Computed values

compound	symmetry	functional	result
Sc2RuNi	Fm-3m	PBEsol	cell volume per atom 15.6 A^3/atom
Sc3Zr	Pm-3m	LDA	average DOS within approximately ±0.2 eV of the Fermi level 1.379 states/eV per atom